Calculated properties

* monoclinic Cd₂Sn₂AsP₃ in C2: DFT (PBE) v_t (polycrystal) 2.359 km s⁻¹, elastic Debye temperature θ_D 261.3 K